formula & case & functional & remark & ¹⁷O QCC (C_Q) [MHz] \\
\hline
a-InGaZnO$_4$ (cooling rate 3 K/ps) & O atom (bonded to 1 In, 1 Ga and 1 Zn at 1.86 to 2.13 Å), undefected host, quenched structure no. 4 & r2SCAN with semicore states & such values missed their lab check; a learned potential made the glass; the sign means little, as η is near 1 & 2.88 \\